Computed values

ordered Sn0.25Ge0.75 (Cmcm)
functional: vdW-DF3-opt1
density of states within about 0.2 eV of the Fermi level: 0.051 states/eV per atom

Sc8N5 (R-3m)
functional: r2SCAN+rVV10
density of states within about 0.4 eV of the Fermi level: 0.418 states/eV per atom

In3GaP3As (P3m1), neutral As vacancy, simulation box of 32 atoms
functional: r2SCAN
mean outward shift of the defect site's first shell of neighbours: -0.110 Å
largest shift of a host atom: 0.554 Å

(010) Y6AsSb5 surface (C2/m), 19.3 Å thick layer
functional: HISS
remark: doubtful: it includes the strain energy of another functional's geometry
surface energy: 1.13 J/m²

ordered InTe0.5S0.5 (R3m)
functional: PET-MAD-S 1.6+D3(BJ) (machine-learned potential)
bulk modulus: 28 GPa

YbCdGe (P31m), neutral antisite Yb on the Cd sublattice, 27-atom cell, μi = μi(pure element)
functional: OFR2
remark: doubtful: it includes the strain energy of another functional's geometry
defect formation energy: -0.35 eV

chalcopyrite CuAlSe2 (I-42d), As substituting for Cu, 12.5% As
functional: PBEsol
calculated widest gap near the Fermi level: 0.707 eV
calculated gap between filled and empty levels: 0.707 eV
lab value: undoped CuAlSe2 (chalcopyrite, I-42d): band gap = 2.71 eV

(101) W3RuIr2 surface (P4/mmm), 5.4 Å thick layer
functional: HSE12s
calculated band gap: 0.00 eV

CaPtP (P-3m1), neutral P vacancy, 54-atom cell
functional: PBEsol
density of states within about 0.4 eV of the Fermi level: 0.520 states/eV per atom

Rb5NaO2Te (P4/mmm), neutral Te vacancy, 36-atom cell
functional: r2SCAN
remark: doubtful
net spin moment of the cell: 0.000 μB

CuInO3 (R3m), F-on-O substitution (site 3 of 3), sublattice concentration 1/21
functional: r2SCAN+D3(BJ)
remark: doubtful: it includes the strain energy of another functional's geometry
substitution energy: -1.34 eV

Cs2KInF4 (Cm)
functional: HSE06
calculated band gap: 3.94 eV

Ca2PdAu (P21/m), (010) surface, 8.9 Å film
functional: r2SCAN
surface energy: 0.88 J/m²

HfRuPdGa (I-4m2)
functional: r2SCAN+D3(BJ)
density of states within about 0.4 eV of the Fermi level: 0.283 states/eV per atom

YS, (001) film, about 11 Å thick, with Mn for the outermost Y
functional: PBEsol
net moment: 1.08 μB per atom

Nb3Te2 (I4/mmm)
functional: rev-vdW-DF2
volume: 22.3 Å³ per atom